DFT results

decomposition of chemisorbed or physisorbed Ti(NH)Br3 to surface-bound Ti(NH)Br2 and Br on N/Ti-terminated TiN(100) / rev-vdW-DF2 / Ti-Br bond length in the transition state (breaking bond) 3.96 Å / ν_imag of the transition state (magnitude, slab frozen) 29 cm^-1 / net Bader charge on the adsorbate in the activated complex -1.04 e / ZPE correction to Ea,fwd -0.01 eV